Computed values

Formula, Space group, Method, Result
monoclinic Hf2Ti4Al3C3, C2/c, r²SCAN, 11 component of the elastic stiffness tensor in Voigt notation 327 GPa; 12 component of the elastic stiffness tensor in Voigt notation 69.8 GPa; 13 component of the elastic stiffness tensor in Voigt notation 51.6 GPa; 22 component of the elastic stiffness tensor in Voigt notation 325 GPa; 23 component of the elastic stiffness tensor in Voigt notation 51.5 GPa; 33 component of the elastic stiffness tensor in Voigt notation 277 GPa
Li3SmBi2, P-3m1, r²SCAN, 11 component of the elastic stiffness tensor in Voigt notation 90.4 GPa; 12 component of the elastic stiffness tensor in Voigt notation 16.3 GPa; 13 component of the elastic stiffness tensor in Voigt notation 18.7 GPa; 33 component of the elastic stiffness tensor in Voigt notation 81.9 GPa; 44 component of the elastic stiffness tensor in Voigt notation 32.5 GPa; 14 component of the elastic stiffness tensor in Voigt notation -15.3 GPa
triclinic V4O3F9, P1, r2SCAN+U, 11 component of the elastic stiffness tensor in Voigt notation 74.4 GPa; 12 component of the elastic stiffness tensor in Voigt notation 1.6 GPa; 13 component of the elastic stiffness tensor in Voigt notation -8.1 GPa; 22 component of the elastic stiffness tensor in Voigt notation 138 GPa; 23 component of the elastic stiffness tensor in Voigt notation 25.6 GPa; 33 component of the elastic stiffness tensor in Voigt notation 60.5 GPa
monoclinic Sb2Te3, C2/m, r2SCAN+rVV10, 46 component of the elastic stiffness tensor in Voigt notation 15.1 GPa